Computed values

| Compound | System | Functional | Remark | Result |
|---|---|---|---|---|
| amorphous Ta2O5 with 4.7 OH per nm² | reaction C2H5O* + H2 → EtOH + H* at a full inhibitor layer of ethanol (bound by EtOH + OH* → C2H5O* + H2O; 4.7 per nm²), 1.27 nm² cell, gas at 10 Pa | transition-state theory on rev-vdW-DF2//r2SCAN+rVV10 | r2SCAN+rVV10 missed its lab check on layers' densities and losses; one patch of a glass that a learned potential made; the slab has a lower form; with estimated vibrations | Ea for desorption of the gaseous product (Arrhenius, 250 °C) 0.62 eV; decadic logarithm of the rate constant for release of the gaseous product from the surface in s⁻¹ at 250 °C 11.8 |
| Cu(110) (clean) vs. a-HfO2 (6.7 OH nm⁻²) | initial uptake of MoO2Cl2 with no inhibitor, precursor partial pressure 10 Pa | transition-state theory on optB88-vdW//r2SCAN+rVV10 (no better than guessing on published processes) | r2SCAN+rVV10 missed its lab check on sticking probabilities; first steps on ideal surfaces, not a film's selectivity; one patch of a glass that a learned potential made; this approach missed its lab check on selectivity; uptake on Cu(110) may be too high | log10[uptake rate on Cu(110) / uptake rate on HfO2] at 250 °C 0.0 |
| a-MoO3 with 4.1 OH/nm² (Mo native oxide model) | reaction C2H3O2* + H2 → AcOH + H* at a full inhibitor layer of acetic acid (bound by AcOH + OH* → C2H3O2* + H2O; 4.1 per nm²), cell footprint 1.46 nm² | rev-vdW-DF2//r2SCAN+rVV10 | r2SCAN+rVV10 missed its lab check on layers' densities and losses; one patch of a glass that a learned potential made; the reference surface relaxed to a lower form | net reaction energy with reactants and products at infinite separation 0.89 eV |
| bare TiN(100) | reaction SiC3H9* + Cl* → SiC2H6Cl* + CH3* at a full inhibitor layer of chlorotrimethylsilane (bound by SiMe3Cl → SiC3H9* + Cl*; 2.2 per nm²), 1.78 nm² cell | r2SCAN+rVV10 | this method missed its lab check on layers' densities and losses | Ea 1.07 eV |
| amorphous SiO2 film surface with an areal OH density of 4.1/nm² | reaction O-H* + Y(MeCp)3 → O-Y(MeCp)2* + MeCpH (Y(MeCp)3 = tris(methylcyclopentadienyl)yttrium) at a full inhibitor layer of (dimethylamino)trimethylsilane (bound by SiMe3(NMe2) + H* → SiC3H9* + C2H7N; 2.8 per nm²), less one molecule per cell,, in-plane cell area 1.45 nm², pressure of the gas 10 Pa | transition-state theory on r2SCAN+rVV10 | not checked against measurements; one patch of a glass that a learned potential made; the slab has a lower form; with estimated vibrations | Arrhenius activation energy Ea with the adsorbed state as initial state, T = 250 °C 0.76 eV; log10 of the frequency factor for reaction of the adsorbed molecule in s⁻¹ at 250 °C 11.1; common logarithm of the forward reaction rate coefficient (per second, from the adsorbed state) at 250 °C 3.8; common logarithm of the rate coefficient for the reverse process (per second) at 250 °C 6.4; log10 of the reaction probability at 250 °C -6.5 |
| AlN(0001), with NH2 on three in four of the top Al atoms and NH3 on the rest, carrying the product of N-H* + Ru(dmpd)2 → N-Ru(dmpd)* + Hdmpd | H2 adsorbed, 1.00 nm² cell | transition-state theory on r2SCAN+rVV10 | not checked against measurements; the polar slab has an unscreened field; the precursor's own reaction is doubtful; the reference surface relaxed to a lower form | log10 of the pre-exponential factor for molecular desorption in s⁻¹ at 250 °C 11.8; log10(k_des/s⁻¹) for molecular desorption at 150 °C 12.0; log10(k_des/s⁻¹) for molecular desorption at 250 °C 12.0; log10(k_des/s⁻¹) for molecular desorption at 350 °C 11.9; log10(k_des/s⁻¹) for molecular desorption at 450 °C 11.9 |
| amorphous HfO2 film surface with an areal OH density of 6.7/nm² | reaction O-[C3H9Si]* + Hf(OtBu)4 → O-Hf(OtBu)3* + [C3H9Si]OtBu (Hf(OtBu)4 = tetrakis(tert-butoxo)hafnium) at a full inhibitor layer of (dimethylamino)trimethylsilane (bound by SiMe3(NMe2) + H* → SiC3H9* + C2H7N; 2.5 per nm²), in-plane cell area 1.19 nm², pressure of the gas 10 Pa | transition-state theory on HSE06-D3(BJ)//r2SCAN+rVV10 | not checked against measurements; crowded by its periodic images; one patch of a glass that a learned potential made; with estimated vibrations | common logarithm of the forward reaction rate coefficient (per second, from the adsorbed state) at 250 °C -11.0 |
| bare Cu(111) | dicarbonyl(cyclopentadienyl)cobalt adsorbed on a full inhibitor layer of aniline (bound by aniline → C6H6N* + ½ H2; 5.4 per nm²), less one molecule per cell,, 1.48 nm² cell, gas at 10 Pa | transition-state theory on rev-vdW-DF2//r2SCAN+rVV10 | not checked against measurements; with estimated vibrations | log10 of the fractional coverage of physisorbed or chemisorbed intact molecules in equilibrium with the gas at 250 °C, not counting reactions -10.2 |